compound & space group & system & functional & remark & result \\
\hline
MgSe2 & #166 & +1.2% equibiaxial strain in (0001) & DFT (LDA) & - & wavenumber of the lowest-lying optical phonon at the Brillouin zone centre (negative if imaginary) 83.75 cm⁻¹ \\
rubidium auride (RbAu) & #225 & - & DFT (LDA) & - & computed electronic band gap 1.83 eV \\
CsRb2MgI5 & #71 & - & DFT (LDA) & doubtful & directionally averaged hole effective mass (harmonic mean) 1.076 m_e \\
Cu4TiTe4 & #121 & ε_[110] = -0.75%, uniaxial & DFT-r2SCAN & - & lattice parameter along the a axis 5.934 Å; c 12.10 Å; mass density 6.332 g/cm^3; mean nearest-neighbour (NN) spacing 2.566 Å; minimum first-shell coordination distance d_min of Cu 2.546 Å; distance from copper to the furthest atom in its first coordination sphere 2.869 Å \\
Mg2CuGaTe4 & #121 & - & WC & - & computed minimum direct band gap 0.812 eV \\
Ag3SiF7 & #8 & ε_biax = +4.5% in the (100) plane, all other strains zero & DD-r2SCANH+SOC & - & computed electronic band gap 5.31 eV \\
SbS2 & #12 & -1% equibiaxial strain in (001) & rVV10 & - & wavenumber of the lowest-lying optical phonon at the Brillouin zone centre (negative if imaginary) 45.99 cm⁻¹ \\
CuAl5O8 & #216 & - & DFT-r2SCAN & - & V/N 9.2 Å^3/atom \\
Nb3Co & #225 & - & HISS & - & wavenumber of the lowest-lying optical phonon at the Brillouin zone centre (negative if imaginary) 193.4 cm⁻¹ \\
dihafnium sulfide (Hf2S) & #194 & - & AM05 & - & wavenumber of the lowest-lying optical phonon at the Brillouin zone centre (negative if imaginary) 75.24 cm⁻¹ \\
zirconium disulfide (ZrS2) & #227 & - & DFT-r2SCAN & - & V/N 23.9 Å^3/atom \\
CsRbPb2Br6 & Pmn21 & - & r2SCAN+rVV10 & doubtful: it includes the strain energy of another functional's geometry & formation enthalpy -1.67 eV per atom \\